Formula  Symmetry  System  Method  Remark  Result
AgCu2(110) slab  I4/mmm, #139  9.6 Å film  GGA-PBEsol  -  γ_surf 1.4 J m-2
AgAuBa2Te6Y2  Amm2, #38  -  GGA-PBEsol  -  harmonic average of the effective mass of holes over crystal directions 0.254 m_e; median of the optical transition energies 3.552 eV; alloy formation enthalpy from the Cmcm parent compounds BaYAgTe3 and BaYAuTe3 -0.242 meV per atom
BC3V2W2  Cm, #8  -  vdW-DF-cx  doubtful: it includes the strain energy of another functional's geometry  formation energy from the elements 0.0 eV per atom
Sc2S3 (scandium sesquisulfide)  R-3c, #167  (10-10)-oriented surface, 7.4 Å film  HSE  -  conduction band minimum below the vacuum level 4.3 eV
MoO6TaV2  P1, #1  N_O (site 2 of 2), 1 in 18  SOGGA  doubtful  net spin magnetisation per cell 8.001 μ_B; maximum spin magnetic moment on a single atom 1.975 μ_B
NiTl2OsO6  Fm-3m  -  SCAN+rVV10  not the ground state  maximum spin magnetic moment on a single atom 1.732 μ_B
AuCMn2  R-3m, #166  -  r2SCAN+rVV10  -  N(E) within ~0.4 eV of EF 0.377 states/eV per atom; spin polarization near the Fermi level -46.10 %; maximum spin magnetic moment on a single atom 2.811 μ_B
2H-niobium diselenide  -  Ge_Se, 1 in 16  MACE-MPA-0 (machine-learned potential)  doubtful: it includes the strain energy of another functional's geometry  substitution energy E_sub 2.9 eV
Ca2Ni3ZnSi4  C222  Fe substituting for Ni (4-fold site), 1 in 9  GGA-PBEsol  -  N(E) within ~0.4 eV of EF 0.476 states/eV per atom; spin polarization near the Fermi level -4.26 %; maximum spin magnetic moment on a single atom 1.529 μ_B
Sr3CaY2O6  Cm  -  HSE  -  N(E) within ~0.4 eV of EF 0.190 states/eV per atom; alloy formation enthalpy from the P-3m1 parent compounds Ca2YO3 and Sr2YO3 10.08 meV per atom
FeTaO4  C2/m  -  GGA-PBEsol  -  formation energy from the elements -2.2 eV per atom
Cs2WBr6 (cesium hexabromotungstate(IV))  Fm-3m, #225  (111)-oriented surface, 18.3 Å film  r²SCAN  -  nearest-neighbor distance averaged over all atoms 2.813 Å; geometric slab thickness excluding atomic radii 15.37 Å; minimum distance between any two atoms 2.534 Å